polar Pca2₁ Hf$_{0.5}$Zr$_{0.5}$O$_{2}$ with cation-site Sc and anion-site F fractions of 3.12% and 1.56% respectively (no applied stress, one quasirandom Zr$_{16}$Hf$_{15}$ScO$_{63}$F supercell, single-domain homogeneous reversal by way of the T phase (P4_2/nmc)) was studied in DFT (PBEsol) (remark: not checked against measurements), where its energy barrier for polarization reversal equals 60.3 meV per formula unit, its energy of the switched state referenced to the as-built state, dopants staying on the same sites equals 4.4 meV per formula unit and its spontaneous polarisation along c, taken as half the switched charge equals 53.1 μC cm⁻².

The band of the Si-Cl stretch of Cl bonded to Ir and Si (mixed with the bend of IrH bonded to 9 Ir and Si; symmetric Ir-Si stretch of SiH bonded to Cl and two Ir; the lower in wavenumber of 2 such; one mode per cell) at the reacting site before the step SiH2Cl* → SiH2* + Cl* (earlier: SiH2Cl2 dissociates at its bond to Cl) on bare Ir(111) (1.0 nm² cell) was studied in r2SCAN+rVV10 (remark: one H had left the Si atom beforehand, which the equation doesn't show), where its mean length of the bonds involved in the stretch equals 2.135 Å, its bond-parallel Cartesian force constant k$_{∥}$ between the two bonded atoms equals 8.8 eV/Å² and its contribution of the assigned motion to the band equals 27 %.

An O atom (bonded to 1 Ga and 2 Zn; 3.94 Å from the defect) at interstitial H (charge -1; as a hydroxyl; nearest metals Ga at 2.3 Å, Ga at 2.5 Å, Ga at 2.5 Å, Zn at 3.0 Å and Zn at 3.5 Å) in a-Ga-Zn-O (cation ratio Ga:Zn = 1:2) was studied in r2SCAN meta-GGA (remark: not checked against measurements; a learned potential made the glass; metals trap two of the electrons, and in HSE06 such forms are almost never as stable as charge +1; without the cell's charged background, about 0.2 eV higher per unit of positive charge; with the core hole its sign may differ), where its initial-state O 1s core-level shift (CLS) from the mean O binding energy in the defect-free film equals -0.50 eV and its initial-state ΔBE(O 1s) vs. the same atom without the defect equals 0.10 eV.

Within r2SCAN meta-GGA, $\mathrm{Bi_{Zn}}$ in wurtzite ZnO (N↑ − N↓ equivalent to 1 μB at q = +2 and 0 μB at q = +1) (remark: one charge would lose its carrier to a band; such energies were too low in their lab check) is found to have a vertical luminescence energy for conduction-band electron capture, initial defect charge +2 of 1.10 eV and a vertical hole photoionization energy of the defect in charge state +2 of 0.16 eV.